Simulation summary

Q: What does r2SCAN+rVV10 give for K2LiLuBi2 (space group Ibam, #72)?
A: The calculated E_g (direct) is 1.27 eV and the calculated fundamental gap including spin–orbit effects is 1.09 eV.